First-principles data

crystal & space group & functional & remark & result \\
\hline
La$_2$NiSb & Pnma, orthorhombic & r2SCAN+rVV10 & - & C44 36.8 GPa; C55 29.7 GPa; C66 37.6 GPa \\
Ba$_4$Bi$_2$O & I4mm, tetragonal & r2SCAN+rVV10 & - & C11 66.6 GPa; C12 22.3 GPa; C13 20.1 GPa; C33 51.7 GPa; C44 17.2 GPa; C66 26.9 GPa \\
AuGaS$_2$ & Cc, monoclinic & r²SCAN & - & C11 79.0 GPa; C12 23.0 GPa; C13 35.2 GPa; C22 36.8 GPa; C23 20.9 GPa; C33 40.5 GPa \\
NbW$_4$Mo & C2/m, monoclinic & r²SCAN & - & C46 -13.8 GPa \\
Ca$_3$AgZn & P2$_1$/m, monoclinic & r²SCAN & - & C46 1.4 GPa \\
LaNi$_4$P$_3$ & P4/mmm, tetragonal & r²SCAN & - & C11 228 GPa; C12 91.9 GPa; C13 110 GPa; C33 146 GPa; C44 33.1 GPa; C66 29.3 GPa \\
Sc5S7 & C2/m & r²SCAN & - & C46 3.6 GPa \\
BaNbO(IO3)5 & Cc & r²SCAN & - & C11 45.9 GPa; C12 21.3 GPa; C13 21.1 GPa; C22 57.9 GPa; C23 26.0 GPa; C33 52.9 GPa \\
V$_5$Mn$_6$Si & Cmmm, orthorhombic & r²SCAN & - & C44 104 GPa; C55 103 GPa; C66 65.2 GPa \\
LaCuZr$_2$N$_4$ & Cmcm, orthorhombic & r²SCAN & - & C11 416 GPa; C12 104 GPa; C13 92.2 GPa; C22 396 GPa; C23 116 GPa; C33 348 GPa \\
ScRhIn$_2$ & I4/mmm, tetragonal & r²SCAN & - & C11 144 GPa; C12 75.0 GPa; C13 63.4 GPa; C33 118 GPa; C44 38.3 GPa; C66 70.3 GPa \\
MoPd$_5$Au$_2$ & I4/mmm, tetragonal & r²SCAN & - & C11 254 GPa; C12 154 GPa; C13 156 GPa; C33 233 GPa; C44 72.1 GPa; C66 91.1 GPa \\
Ba6RhPd2Pt & R3 & r²SCAN & - & C15 0.7 GPa \\
ScPdAu & I4mm, tetragonal & r²SCAN & - & C11 157 GPa; C12 123 GPa; C13 106 GPa; C33 211 GPa; C44 52.0 GPa; C66 77.1 GPa \\
BiSc2NbO8 & Cmmm & r²SCAN & - & C44 74.8 GPa; C55 105 GPa; C66 35.6 GPa \\
Ga$_3$PSe$_3$ & Pmn2$_1$, orthorhombic & r²SCAN & - & C44 33.6 GPa; C55 38.6 GPa; C66 14.0 GPa \\
MnCoB$_2$ & P2$_1$/m, monoclinic & r²SCAN & - & C46 -2.9 GPa \\
LaPtCuSi$_2$ & I$\bar{4}$m2, tetragonal & r²SCAN & - & C11 217 GPa; C12 64.6 GPa; C13 101 GPa; C33 210 GPa; C44 81.8 GPa; C66 52.7 GPa \\
YSe$_3$ & C2, monoclinic & r2SCAN+rVV10 & - & C44 13.2 GPa; C55 20.4 GPa; C66 5.6 GPa; C15 -7.2 GPa; C25 -5.9 GPa; C35 -2.4 GPa \\
Ti$_6$CN$_5$ & C2/m, monoclinic & r²SCAN & - & C11 551 GPa; C12 151 GPa; C13 158 GPa; C22 561 GPa; C23 158 GPa; C33 548 GPa \\
W$_2$CoB$_2$ & Immm, orthorhombic & r²SCAN & - & C44 231 GPa; C55 262 GPa; C66 262 GPa \\
EuNi$_5$ & P6/mmm, hexagonal & r²SCAN & - & C11 207 GPa; C12 104 GPa; C13 94.6 GPa; C33 289 GPa; C44 75.4 GPa \\
ZnPtO$_3$ & R$\bar{3}$, rhombohedral & r²SCAN & - & C11 317 GPa; C12 157 GPa; C13 137 GPa; C33 200 GPa; C44 29.9 GPa; C14 13.3 GPa \\
AgP$_4$N$_7$ & Pmn2$_1$, orthorhombic & r²SCAN & - & C11 242 GPa; C12 54.1 GPa; C13 39.1 GPa; C22 239 GPa; C23 29.3 GPa; C33 292 GPa \\
C$_2$H$_{12}$Fe$_2$N$_2$O$_{10}$P$_2$ & P2$_1$/c, monoclinic & r2SCAN+U+rVV10 & - & C11 97.9 GPa; C12 37.3 GPa; C13 43.5 GPa; C22 103 GPa; C23 40.9 GPa; C33 113 GPa \\
PtGeO$_4$ & P2/m, monoclinic & r²SCAN & - & C11 291 GPa; C12 134 GPa; C13 247 GPa; C22 530 GPa; C23 182 GPa; C33 342 GPa \\
MnRuIrSi & F-43m & r²SCAN & - & C11 414 GPa; C12 185 GPa; C44 126 GPa \\
strontium zirconium selenide & Pnma, orthorhombic & r2SCAN+rVV10 & - & C44 31.9 GPa; C55 26.7 GPa; C66 44.2 GPa \\
Au3SnP7 & P21/m & r²SCAN & - & C11 171 GPa; C12 61.9 GPa; C13 48.6 GPa; C22 158 GPa; C23 42.2 GPa; C33 216 GPa \\
CaNiSi & P2$_1$/c, monoclinic & r²SCAN & - & C46 -6.8 GPa \\
Y$_2$GaS & Cmcm, orthorhombic & r²SCAN & - & C44 44.1 GPa; C55 86.0 GPa; C66 46.8 GPa \\
alpha-EuB$_3$O$_6$ & - & r²SCAN & elastically unstable & C11 161 GPa; C12 21.0 GPa; C13 108 GPa; C22 139 GPa; C23 114 GPa; C33 209 GPa \\